Y2Te3 [Fddd, No. 70], (1 0 0) face, 8.6 Å film by r2SCAN meta-GGA => computed min. direct gap 1.192 eV
Ti3MoN2 [C2/m, No. 12], (1 0 0) face, 8.5 Å film by OFR2 => vacuum work function 3.3 eV
Al7P6As [R3m, No. 160], neutral As antisite on the Al site (site 4 of 7), 56-atom cell, from the pure elements by MACE-MPA-0 (machine-learned potential) => ΔEf 2.5 eV
Ba3MgLa3Se8 [R-3m, No. 166], neutral La antisite on the Ba site, 30-atom cell, from the pure elements by HSE06 hybrid DFT (remark: doubtful: it includes the strain energy of another functional's geometry) => ΔEf 0.4 eV
BaMg6Ag4 [P-6m2, No. 187] by HSE06 hybrid DFT (remark: doubtful: it includes the strain energy of another functional's geometry) => E_f -0.2 eV per atom
MgCd2Zn2S5 [Cm, No. 8], (0 1 0) face, 3.9 Å film by HSE06 hybrid DFT => surface energy per unit area 0.4 J m-2
Tl2Pt2O7 pyrochlore, In dopant on a Tl site, 1 in 8 by DD-RSH-CAM => computed largest energy gap near the Fermi level 2.364 eV, computed HOMO-LUMO gap 2.364 eV
Cs3RbCd2Sn2Te8 [P222] by DFT-LDA => harmonic average of the effective mass of holes over crystal directions 0.534 m₀
calcite-type FeBO3 [R-3c], neutral O vacancy, 40-atom cell, from the pure elements by HSE06 hybrid DFT (remark: doubtful: it includes the strain energy of another functional's geometry) => ΔEf 5.7 eV
TaW2S6 [Cm, No. 8], P dopant on a S site (site 1 of 6), 1 in 30 by HSE06+D3(BJ) (remark: doubtful: the average over energy may be far from the value at the Fermi level itself, and can even change the other way) => density of states N(E) averaged over approximately EF ± 0.4 eV 0.223 states/eV per atom
ScRhCu2 [I4/mmm, No. 139], (1 0 0) face, 7.3 Å film by LDA+SOC => vacuum work function 4.0 eV
Ba2FeTaO6 [P4/mmm, No. 123], neutral native Ba interstitial, 30-atom cell, from the pure elements by DFT (PBEsol) (remark: not the ground state) => ΔEf 7.8 eV
Mn3FeNi12 [Cmmm, No. 65], neutral H at an interstitial site, 32-atom cell, from the pure elements by HSE06 hybrid DFT (remark: doubtful: it includes the strain energy of another functional's geometry) => ΔEf 0.0 eV
Ba2PdPH [P21/m, No. 11], (0 1 0) face, 4.4 Å film by DFT-LDA => computed band gap 1.4 eV
YbAu2 [I4/mmm, No. 139], (1 1 0) face, 12.9 Å film by DFT-LDA (remark: doubtful: it includes the strain energy of another functional's geometry) => surface energy per unit area 0.9 J m-2
Sc3Pd2In4 [P3, No. 143], Lu dopant on a Sc site, 1 in 9 by DFT (PBEsol) => ΔE_sub 0.0 eV